Computed values

gallium/3C-SiC (110) Schottky contact
functional: r²SCAN with HSE06 band edges
remark: this method failed its lab check
n-type Schottky barrier height: 0.73 eV
p-type Schottky barrier height: 1.49 eV